Q: What does r²SCAN+rVV10 give for Mo(NMe2)4 adsorbed on hydroxylated α-Al2O3(0001), with 15.3 bridging OH per nm² (intact molecule, surface coverage 0.73 nm^-2)?
A: The shortest H-bond distance r(H···N), surface O-H donor is 2.29 Å and the largest-magnitude change in Mo-N bond length on adsorption (signed) is 0.022 Å.

Task: estimate the rev-vdW-DF2 result for RuCl2(CO)2 adsorbed on I-precovered Ru(0001) with 4.9 I atoms per nm² (surface cell area 1.02 nm²) (remark: this method missed its lab check on clean surfaces; it binds differently on the clean surface).
Answer: weakening of adsorption relative to the clean surface (positive if weaker) 2.19 eV

Q: What does r²SCAN+rVV10//rev-vdW-DF2 give for the reaction CHOH* → CH* + OH* on W(110) (remark: not checked against measurements)?
A: The energy change of the surface reaction, each species adsorbed on its own is -2.50 eV.

Q: What does optB88-vdW//rev-vdW-DF2 give for the reaction AlH3(N(CH3)3)* → AlH2(N(CH3)3)* + H* on Al/Ni-terminated NiAl(110) precovered with 22.4 Ni per nm² (0.94 nm² cell) (remark: the same calculation in rev-vdW-DF2 missed its lab check on clean surfaces' barriers; a bond is so stretched that an adsorbate may be little more than its pieces; an adsorbed state may be short-lived; it may split as it lands)?
A: The forward barrier E<sub>a</sub>,fwd, referenced to the adsorbed reactant is 0.01 eV.